Simulation summary

At the SOGGA level, Al₂Ga₂Co₃(0001) (space group R-3m) (6.4 Å thick) shows a density of states within about 0.2 eV of the Fermi level of 0.678 states/eV per atom.

At the DFT-PBEsol level, AlHf₆As₂ (space group P-62m) shows a density of states within about 0.2 eV of the Fermi level of 0.281 states/eV per atom, a shear modulus (Hill average) of 73.33 GPa, a Young's modulus (Hill average) of 186.8 GPa, an elastic constant C11 of 240.7 GPa, an elastic constant C12 of 96.67 GPa and an elastic constant C13 of 94.79 GPa.

At the DFT-PBEsol level, IrBa(11-20) (space group R-3m) (8.7 Å thick) (remark: doubtful) shows a density of states within about 0.2 eV of the Fermi level of 0.958 states/eV per atom.

According to DFT-r2SCAN, a (001) film of TiPdP (about 11 Å thick (on the ordered crystal's own axes), with V for the outermost Ti) has a density of states within about 0.2 eV of the Fermi level of 0.488 states/eV per atom, a spin polarisation near the Fermi level of 31.38 % and a largest spin moment on one atom of 2.202 μB.

According to DFT-PBEsol, the (100) surface of Zr5FePt2 (space group Pbam) (10.7 Å film) has a density of states within about 0.2 eV of the Fermi level of 0.880 states/eV per atom.

At the r²SCAN+SOC level, CuMo(101) (space group P4/mmm) (8.7 Å thick) shows a density of states within about 0.2 eV of the Fermi level of 0.731 states/eV per atom.

According to vdW-DF-cx, Ba5Sr4 (space group I4/mmm) has a density of states within about 0.2 eV of the Fermi level of 0.789 states/eV per atom.

According to r²SCAN+D3(BJ), a freestanding sheet of CoO₂ (space group R-3m) (2-layer-thick film) has a density of states within about 0.2 eV of the Fermi level of 0.640 states/eV per atom, a spin polarisation near the Fermi level of -99.39 % and a largest spin moment on one atom of 0.702 μB.

At the DFT-HSE06 level, VNbTi₂O₈(100) (space group Imm2) (9.8 Å thick) shows a density of states within about 0.2 eV of the Fermi level of 0.100 states/eV per atom, a spin polarisation near the Fermi level of 99.99 % and a largest spin moment on one atom of 1.990 μB.

According to DFT (LDA), Ni₃Ge(100) (space group Pmmn) (8.1 Å thick) has a density of states within about 0.2 eV of the Fermi level of 0.997 states/eV per atom.

At the DFT (LDA) level, NiSe(100) (space group P4₂/mnm) (9.6 Å thick) shows a density of states within about 0.2 eV of the Fermi level of 1.001 states/eV per atom.

At the HSEsol level, CuPd₂Sc (space group I4/mmm) shows a density of states within about 0.2 eV of the Fermi level of 0.253 states/eV per atom and a mean Fermi velocity of 8.218 10⁵ m/s.